Formula	Symmetry	Theory	Remark	Highest phonon wavenumber at q = 0 (without LO–TO splitting) [1/cm]
Ga2Zn2LaBa	P-3m1	HSE06	without LO-TO splitting	180